First-principles data

Q: What does r2SCAN give for W diffusion along the coincidence interface of Ru(0001) with Al-terminated α-Al2O3(0001) (matched at 3:1 surface cells, rotated by 30°, Al2O3 strained by -1.6% and -1.6%) (remark: this method missed its lab check; an idealized interface; the cell's two interfaces act on each other across the thin layer)?
A: The energy of the substitutional W above the most stable state of W there is 0.00 eV.

Task: estimate the PBEsol result for tungsten volume diffusion in crystalline fcc rhodium (remark: the same calculation in r2SCAN missed its lab check).
Answer: energy of the substitutional W above the most stable state of W there 0.00 eV and energy of the pair of substitutional W and a vacancy on Rh sites above the most stable state of W there 1.96 eV

Task: estimate the RPBE result for W diffusion along the Σ9 (114)[1-10] STGB in bcc Mo (remark: the same calculation in r2SCAN missed its lab check).
Answer: energy of the substitutional W above the most stable state of W there 0.00 eV, energy of the pair of substitutional W and a vacancy on Mo sites above the most stable state of W there 1.57 eV and energy of the W interstitial or interstitialcy above the most stable state of W there 1.49 eV

Task: estimate the RPBE result for grain-boundary diffusion of W along the (20-21)[1-210] symmetric tilt boundary of hcp Ru (remark: the same calculation in r2SCAN missed its lab check).
Answer: energy of the substitutional W above the most stable state of W there 0.00 eV and energy of the pair of substitutional W and a vacancy on Ru sites above the most stable state of W there 1.73 eV